DFT results

Compound, Symmetry, Case, Functional, Remark, Result, experiment
ditantalum pentoxide, Pmmn, "temperature: 300, grain: 20", Boltzmann equation in PBEsol, -, "directionally averaged lattice thermal conductivity κl at room temperature from the phonon BTE with PBEsol force constants 9.66 W/m-K; smallest eigenvalue of κ_lat (PBEsol, phonon BTE, T = 300 K) 4.25 W/m-K; κL,max/κL,min at room temperature from the PBEsol phonon BTE 3.84; phonon ⟨Γ/ω⟩ at room temperature (PBEsol, BTE) 3.22 %; interband tunnelling share of κ_lat at room temperature (Boltzmann equation, PBEsol functional) 5.90 %; PBEsol mean LTC in 20 nm grains at room temperature from Boltzmann transport theory 6.02 W/m-K", "Ta2O5 (phase not stated): thermal conductivity = 0.12 W/(m K) (cross-plane, 0.5-2.0 um sputtered film on silicon)"
Sr3Pd2, I4/mmm, -, G₀W₀@r²SCAN, -, "excited-electron lifetime at 2 eV from one-shot GW 4.1 fs; electron inelastic mean free path λ at 2 eV in the G0W0 approximation 1.5 nm; electron inelastic mean free path λ at 5 eV in the G0W0 approximation 0.5 nm; inelastic lifetime τ of 2 eV holes in the G0W0 approximation 11.4 fs; hole λ_inel (2 eV, G₀W₀) 2.6 nm", -
Nd4B4O11F2, C2/c, -, HSE06 hybrid DFT, 4f levels left out, calculated band gap 6.88 eV, -
ZrBi, Cmcm, -, rev-vdW-DF2, -, magnetic moment per atom 0.00 μ_B/atom, -
Ag2MgSiSe4, I-42m, -, Boltzmann equation in r²SCAN, -, "mean κ_lat at room temperature obtained by solving the phonon Boltzmann equation with r2SCAN force constants 0.82 W/m-K; lowest directional κL at room temperature (r2SCAN, phonon BTE) 0.62 W/m-K; ratio of largest to smallest principal lattice thermal conductivity at room temperature from the phonon Boltzmann equation at the r²SCAN level 1.48; r2SCAN BTE mode-averaged phonon linewidth normalized by frequency at room temperature 6.02 %; off-diagonal share of the lattice thermal conductivity at room temperature from r2SCAN Boltzmann transport 19.77 %", -
GeCl, R-3m, temperature: 300, HSE06+D3, -, "lattice thermal conductivity along the most conductive direction at room temperature from the Boltzmann transport equation with HSE06 2.42 W/m-K; mean phonon thermal conductivity κph at room temperature for isotopically pure material (Boltzmann transport, HSE06) 1.80 W/m-K; fraction of the scattering of heat-carrying phonons arising from four-phonon (4ph) processes in an HSE06 Boltzmann transport calculation at room temperature 43.0 %; κ-weighted median phonon MFP (HSE06, BTE, 300 K) 5.3 nm", -
Ti4BN2, Cmcm, spin-orbit: if heavy, r²SCAN with the coupling to phonons, -, "r2SCAN electronic specific heat coefficient γ, including any spin-orbit correction 9.57 mJ/(mol K²)", -
Ba2HfSnO6, Fm-3m, "temperature: 300, mass of: Sn, mass: 47.9", "Boltzmann equation in the hybrid HSE06, with Sn's mass set to 47.9", -, "average lattice thermal conductivity at room temperature from the Boltzmann transport equation (HSE06, mass of one element changed) 8.25 W/m-K; largest principal value of the HSE06 BTE lattice thermal conductivity tensor at room temperature after mass substitution on one element 8.25 W/m-K; HSE06 Boltzmann-transport lattice thermal conductivity κl along the poorest-conducting direction at room temperature after mass substitution on one element 8.25 W/m-K; lattice thermal conductivity anisotropy ratio κ_max/κ_min at room temperature (BTE, HSE06, one element's mass changed) 1.00; mean lattice thermal conductivity κl at room temperature from HSE06 Boltzmann transport, with all elements monoisotopic and one assigned a different mass 8.30 W/m-K; average phonon linewidth-to-frequency ratio at room temperature from the HSE06 Boltzmann transport equation with the mass of one element altered 1.72 %", -
(10-11) C40 tantalum disilicide surface, -, -, r²SCAN+rVV10, -, specific surface energy 2.26 J m-2, -
MgHgTe2, R3m, -, r2SCAN meta-GGA, -, ε∞ (r2SCAN) 8.54, -
rubidium tellurite, C2/m, -, HSE06 hybrid DFT, -, formation energy per atom -1.46 eV/atom, -
Ca2BN, P21/c, temperature: 300, "Boltzmann equation in PET-MAD, on a structure that the potential relaxed and DFT didn't", "without scattering by electrons; metallic, and in good metals electrons carry most of the heat; the lattice part leaves out scattering by electrons, so may be too high", "average κL at room temperature (MLIP, BTE) 6.39 W/m-K; largest eigenvalue of the κl tensor at room temperature (MLIP + BTE) 10.09 W/m-K; phonon thermal conductivity κph in the direction where it is lowest, from the Boltzmann equation with an ML potential at room temperature 4.30 W/m-K; ratio of largest to smallest principal lattice thermal conductivity at room temperature from the phonon Boltzmann equation with a machine-learnt potential 2.35; isotopically pure mean κL at room temperature (MLIP, BTE) 6.52 W/m-K; lattice contribution to the a-axis thermal conductivity at room temperature (MLFF + BTE) 4.34 W/m-K", -